A neutral Pt interstitial ($\mathrm{Pt_{i}}$) in TiSn$_2$PtS$_8$ in P2/m, No. 10 (vs. pure elements, 24 atoms/cell) was studied in rVV10, where its defect formation energy equals 0.47 eV.

Within PET-OMat-S (machine-learned potential), a neutral Nb-on-Ga antisite in Nb3Ru4Ga in R-3m (32-atom cell, from the pure elements) is found to have a defect formation energy of 1.04 eV.

A neutral Si-on-Cu antisite in Cu2HgSiS2Se2 in C2 (32-atom cell, from the pure elements) was studied in LAK (remark: doubtful: it includes the strain energy of another functional's geometry), where its defect formation energy equals 3.51 eV.

A neutral S vacancy defect ($\mathrm{Vac_{S}}$) (site 4 of 4) in Pb$_4$Sn$_3$S$_4$Se$_3$ in Cm, No. 8 (vs. pure elements, 42 atoms/cell) was studied in r2SCAN+SOC (remark: doubtful: it includes the strain energy of another functional's geometry), where its defect formation energy equals 2.23 eV.

A neutral Y vacancy defect ($\mathrm{Vac_{Y}}$) in Y$_2$Pt$_3$CuGe$_4$ in P$\bar{4}$m2, No. 115 (vs. pure elements, 30 atoms/cell) was studied in DFT-PBEsol, where its defect formation energy equals 4.37 eV.

Within DFT (LDA), neutral O in an interstitial position ($\mathrm{O_{i}}$) in NaFeAlH$_6$ in P312, No. 149 (vs. pure elements, 72 atoms/cell) (remark: doubtful: it includes the strain energy of another functional's geometry) is found to have a defect formation energy of -2.53 eV.

Within optB86b-vdW, neutral O in an interstitial position ($\mathrm{O_{i}}$) in In$_2$Ga$_2$P$_3$As in Amm2, No. 38 (vs. pure elements, 32 atoms/cell) (remark: doubtful: it includes the strain energy of another functional's geometry) is found to have a defect formation energy of -1.61 eV.

A neutral Sn interstitial ($\mathrm{Sn_{i}}$) in Pb$_3$SnS$_4$ in Pm, No. 6 (vs. pure elements, 32 atoms/cell) was studied in r2SCAN+rVV10 (remark: doubtful), where its defect formation energy equals 2.49 eV.

Within DFT (LDA), a neutral Bi-on-Te antisite ($\mathrm{Bi_{Te}}$) in In$_5$Bi$_2$Te in Fmm2, No. 42 (vs. pure elements, 32 atoms/cell) (remark: doubtful: it includes the strain energy of another functional's geometry) is found to have a defect formation energy of 0.54 eV.

Within TM, a neutral Ag-on-Pd antisite ($\mathrm{Ag_{Pd}}$) (site 3 of 3) in Ca$_2$Pd$_4$AgSb$_3$ in P$\bar{4}$m2, No. 115 (vs. pure elements, 30 atoms/cell) (remark: doubtful: it includes the strain energy of another functional's geometry) is found to have a defect formation energy of 0.79 eV.

Within hybrid DFT (HSE06), a neutral Ag vacancy defect ($\mathrm{Vac_{Ag}}$) in Au$_5$AgSb in P4/mmm, No. 123 (vs. pure elements, 28 atoms/cell) (remark: doubtful: it includes the strain energy of another functional's geometry) is found to have a defect formation energy of 0.71 eV.

A neutral Ag-on-Zr antisite ($\mathrm{Ag_{Zr}}$) in CsRbAg$_2$ZrTe$_4$ in P2, No. 3 (vs. pure elements, 36 atoms/cell) was studied in DFT (LDA) (remark: doubtful: it includes the strain energy of another functional's geometry), where its defect formation energy equals 4.64 eV.

Within DFT (r2SCAN), a neutral N vacancy defect ($\mathrm{Vac_{N}}$) in AcZn$_2$PN$_4$ in I$\bar{4}$2m, No. 121 (vs. pure elements, 32 atoms/cell) is found to have a defect formation energy of 3.57 eV.

Neutral H in an interstitial position ($\mathrm{H_{i}}$) in Ti$_3$AuAl$_2$ in P4/mmm, No. 123 (vs. pure elements, 24 atoms/cell) was studied in PET-MAD-S 1.6 (machine-learned potential), where its defect formation energy equals -0.09 eV.

A neutral W-on-Ti antisite ($\mathrm{W_{Ti}}$) in TiTa$_2$W$_5$ in I4/mmm, No. 139 (vs. pure elements, 32 atoms/cell) was studied in SG4 (remark: doubtful: it includes the strain energy of another functional's geometry), where its defect formation energy equals -0.37 eV.

Within SevenNet-0 (machine-learned potential), a neutral Zr interstitial ($\mathrm{Zr_{i}}$) in HfZrTaS$_6$ in P312, No. 149 (vs. pure elements, 27 atoms/cell) (remark: doubtful: it includes the strain energy of another functional's geometry) is found to have a defect formation energy of -2.24 eV.